Calculated properties

Within DFT (PBEsol), Na$_3$SbS$_4$ (I$\bar{4}$3m) is found to have a static dielectric constant κ of 12.9. Within DFT (PBEsol), AgCdSbS4 (I-4) (remark: doubtful) is found to have a static dielectric constant κ of 10.2. Within DFT (r2SCAN), ScInAl$_2$O$_6$ (Cm) is found to have a static dielectric constant κ of 22.2. Within DFT (PBEsol), LaSO (Cmce) (+3.6% shear strain between [100] and [001]) is found to have a static dielectric constant κ of 15.7. Sc$_2$Ge$_2$O$_7$ (P4$_3$2$_1$2) was studied in DFT (r2SCAN), where its static dielectric constant κ equals 13.2. Within DFT (PBEsol), CaZn2O3 (P3m1) (at 3 GPa) (remark: doubtful) is found to have a static dielectric constant κ of 9.3. C$_2$H$_8$AtN (C2/m) was studied in r2SCAN+D4, where its static dielectric constant κ equals 4.5. Within GAM, GaAl$_3$P$_4$ (Pmm2) ((100)-plane biaxial strain: +1.5%, cell clamped out of plane) is found to have a static dielectric constant κ of 10.4. Within r2SCAN+D4, RbMg$_4$Sb$_3$ (P4/mmm) is found to have a static dielectric constant κ of 13.5. In experiments on unstrained Si3N4 (β, P63/m), the static permittivity is 7.9 (ceramic, 298 K). Within DFT (PBEsol), β-Si$_3$N$_4$ (-2.4% [0001] uniaxial strain, lateral dimensions fixed) is found to have a static dielectric constant κ of 8.1. Within DFT (PBEsol), Zr$_2$N$_2$O (I4/mmm) (+1% biaxial strain parallel to (100)) is found to have a static dielectric constant κ of 15.0. Within DFT (PBEsol), Ca$_2$HgO$_3$ (P$\bar{3}$m1) is found to have a static dielectric constant κ of 21.0.